At the DFT-LDA level, rhombohedral CsBiTe2 in R3m, No. 160 shows an energy of formation of -0.63 eV per atom.
According to r²SCAN, Y2Pt5P2 in P4/mmm has an energy of formation of -1.08 eV per atom.
At the r²SCAN level, trigonal VWSi2C4 in P3m1, No. 156 shows an energy of formation of -0.01 eV per atom.
At the PET-OMAD-S (machine-learned potential) level, rhombohedral Li4Zn3 in R-3m, No. 166 (R-3m before relaxation) shows an energy of formation of -0.14 eV per atom.
According to r2SCAN+D3(BJ)-ATM, tetragonal Sr2RuZnO6 in I4/m, No. 87 has an energy of formation of -2.11 eV per atom.
At the GGA-PBEsol level, SrCaAg2F8 in I422 shows an energy of formation of -2.49 eV per atom.
According to SCAN, Mg2CuScS4 in I-42m (remark: doubtful: it includes the strain energy of another functional's geometry) has an energy of formation of -1.51 eV per atom.
At the TPSS level, trigonal HfZrSnSe6 in P3m1, No. 156 (remark: doubtful: it includes the strain energy of another functional's geometry) shows an energy of formation of -0.79 eV per atom.
According to OFR2, cubic Hf3Sn in Pm-3m, No. 221 has an energy of formation of -0.27 eV per atom.
At the GGA-PBEsol level, tetragonal AgCu2GaTe4 in I-42m, No. 121 shows an energy of formation of -0.11 eV per atom.
At the HSE level, GdFeO3-type SrRuO3 shows an energy of formation of -1.86 eV per atom.
At the r²SCAN level, trigonal W5TiN6 in P3m1, No. 156 (remark: doubtful: two programs disagree under PBEsol) shows an energy of formation of -0.36 eV per atom.